| compound | case | theory | remark | ionization potential (IP) [eV] |
|---|---|---|---|---|
| In₄TeSeS₂ | 2D sheet | PBE+D3(BJ) | doubtful | 5.58 |
| SbAlSe2Te | sheet | GGA-PBEsol | doubtful | 4.87 |
| ordered Zr₀.₅Ti₀.₅Se₂ | 2D sheet, ε_biax = +2% in plane | RPBE | - | 5.50 |
| MoSSe | sheet | GGA-PBE | doubtful | 6.03 |
| GaTe | sheet, on the lattice of GaSe | GGA-PBEsol | - | 4.32 |
| PtTe2 | sheet | PW91 | - | 4.82 |
| gallium trichloride (GaCl₃) | 2D sheet | GGA-PBEsol | - | 7.88 |
| tungsten diselenide (WSe₂) | 2D sheet | GGA-PBE | - | 5.11 |
| HfSSe | sheet, +1% biaxial strain in its plane | r²SCAN+rVV10 | - | 6.23 |
| Bi₂SeTe₂ | 2D sheet | LDA | doubtful | 5.93 |
| ordered W₀.₅Mo₀.₅Se₂ | 2D sheet | LAK | - | 5.34 |
| ZrMo2O8 | sheet, +0.8% uniaxial strain in its plane, at right angles to a shortest lattice vector | GGA-PBEsol | - | 8.82 |
| ordered In₀.₅Ga₀.₅Se | 2D sheet, ε_biax = +1% in plane | HSE06 | doubtful | 6.49 |
| GaSbSe₂Te | 2D sheet, ε_biax = +4.5% in plane | rSCAN | doubtful | 5.93 |
| Sb₂SeTe₂ | 2D sheet, ε_biax = +3% in plane | r²SCAN | doubtful | 5.79 |
| CoIrCl₆ | 2D sheet, ε_biax = +1.5% in plane | TPSS | - | 6.49 |
| platinum disulfide (PtS₂) | 2D sheet | GGA-PBE | - | 6.37 |
| W3MoS7Te | sheet, +1.2% biaxial strain in its plane | HSE06@PBE | doubtful | 5.42 |
| WSeTe | 2D sheet, ε_biax = -1.2% in plane | WC | - | 4.74 |
| InGaSSe | sheet, +0.5% biaxial strain in its plane | LDA | doubtful | 5.94 |
| Bi₅SbTe₉ | 2D sheet, ε_biax = -1% in plane | GGA-PBEsol | - | 5.20 |
| W₂MoSe₆ | 2D sheet, constrained to the W₂MoS₆ lattice | HSE06@PBE | - | 5.19 |
| Pt4S5Te2Se | sheet | r²SCAN | doubtful | 5.32 |
| GeSb₂Se₂Te₂ | 2D sheet, +1% in-plane uniaxial strain perpendicular to the shortest lattice vector | LDA | doubtful | 4.60 |
| ReNbS₂Te₂ | 2D sheet | GGA-PBE | doubtful | 4.18 |
| Sb₂Se₂Te | 2D sheet, ε_biax = +1.5% in plane | HSE06+D3(BJ) | doubtful | 5.87 |
| MgSn₅O₆ | 2D sheet | GGA-PBEsol | doubtful | 5.05 |
| ordered Sn₀.₅Ge₀.₅S₂ | 2D sheet, -2% in-plane uniaxial strain perpendicular to the shortest lattice vector | HSEsol | - | 7.15 |
| gold(I) sulfate (Au₂SO₄) | 2D sheet | GGA-PBE | - | 5.93 |
| SnGeSe2 | sheet | LAK | doubtful: the k-points may have missed a band edge, or a crossing of bands | 4.84 |
| boron antimonide (BSb) | 2D sheet | GGA-PBEsol | - | 4.57 |
| germanium selenide (GeSe) | 2D sheet, ε_biax = +0.75% in plane | MS2 | - | 4.44 |